DFT results

| formula | symmetry | system | theory | remark | result |
|---|---|---|---|---|---|
| Fe3BaO4 | Cmmm | - | r2SCAN | doubtful: it includes the strain energy of another functional's geometry | formation enthalpy -1.63 eV atom⁻¹ |
| Ni4Ti4GeSi3 | Pm | +0.5% axial strain in the [100] direction | PBEsol | - | cell volume per atom 13.0 Å^3/atom |
| Pb4Au4Sr3Ba | C2/m | - | PBEsol | - | cell volume per atom 27.9 Å^3/atom |
| MoLi6O6 | R-3 | - | PBEsol | - | compression modulus 73 GPa |